Computed values

an As vacancy near the interface of pseudomorphic In0.5Ga0.5As on InP(001), 6.6 Å into the In0.5Ga0.5As from interface 1, at a site bonded to 2 Ga + 2 In by HISS (remark: one site in one model; not converged with the cell's size; the same calculation in HSE06 missed its lab check) → effective Hubbard correlation energy U of the defect at charge 0 -0.04 eV, effective Hubbard correlation energy U of the defect at charge -1 0.47 eV
zircon-type ZrSiO₄, oxygen vacancy (V(O)), charge +1, spin 1/2, about Cs symmetry, nucleus: Si with 3 O at 1.61 Å, with the most spin by PBEsol on HSE06 geometries (remark: this charge is never the stable one; the isotropic part lacks core polarization) → isotropic hyperfine interaction with the ²⁹Si nucleus -459 MHz, b(²⁹Si) (A∥ = a + 2b) -36.5 MHz
4H-SiC (P63mc), As on Si's site next to Ga on Si's site, 4H polytype, charge 0, on the Si site with 4 C at 1.88 to 1.89 Å and the Si site with 4 C at 1.89 to 1.90 Å by r2SCAN meta-GGA → Bader atomic charge at a single C site (distance to defect centre: 1.2 Å) -2.06 e, C Bader charge averaged over 2 atoms of the type with the lower signed value among 2 types 2.5 Å from the defect center -2.56 e, average Bader charge of 2 C atoms 2.5 Å from the defect center (higher-valued of 2 types at that distance) -2.28 e, Bader atomic charge at a single Si site (distance to defect centre: 2.7 Å) 2.78 e, Bader atomic charge at a single C site (distance to defect centre: 3.3 Å) -2.29 e, Bader atomic charge at a single C site (distance to defect centre: 3.4 Å) -2.55 e
MoO₂Cl₂ on Si-terminated Mo₃Si(110) with a preadsorbed N(CH₃)₂ density of 3.7 × 10¹⁴ cm⁻², supercell area of 1.35 nm² by optB88-vdW//rev-vdW-DF2 (remark: the same calculation in rev-vdW-DF2 missed its lab check on clean surfaces; the layer rearranges into a higher form than its reference, and a lower one may exist; the search may have missed a lower arrangement of the layer) → adsorption energy E_ads (negative = bound) -2.53 eV
gaseous PdCl2(tmeda)⁻, doublet, anion of: dichloro(tetramethylethylenediamine)palladium by ωB97X-D3(BJ) → q_Hirshfeld(Pd) 0.45 e, Hirshfeld partial charge on each chlorine atom -0.62 e, Hirshfeld charge on the tetramethylethylenediamine ligand -0.22 e, Hirshfeld spin population on the Pd atom 0.77, Hirshfeld spin on each Cl 0.06, Hirshfeld spin population on the tetramethylethylenediamine ligand 0.11
reaction HCOOH* → CHOH* + O* on Ru(0001) precovered with 1.3 DMPD per nm², 1.59 nm² cell, dmpd: 2,4-dimethylpentadienyl by harmonic transition-state theory on RPBE//rev-vdW-DF2 → base-10 logarithm of the forward reaction rate constant in s⁻¹ at 200 °C 3.0, base-10 logarithm of the forward reaction rate constant in s⁻¹ at 300 °C 4.7, base-10 logarithm of the forward reaction rate constant in s⁻¹ at 400 °C 5.8
bare (111)-oriented iridium surface, ordered monolayer of the phosphonic acid C11H23O3P (R-PO(OH)2 → RPO3H* + ½ H2, R = undec-10-enyl), grafting density 5.24 molecules/nm², 1 per simulation cell by rev-vdW-DF2 (remark: not checked against measurements) → work function of the bare surface 5.79 eV
2H-AlN, aluminum-site magnesium paired with aluminum-site zinc (Mg(Al)–Zn(Al)), charge +1, spin 3/2, about C1 symmetry, nucleus: N with 3 Al at 1.89 to 1.92 Å and 1 Zn at 2.07 Å, 6.12 Å from the atom with the most spin by HSE06 hybrid DFT (remark: the ground state is unsure) → site-projected net spin of p character (PAW sphere) 0.347 electrons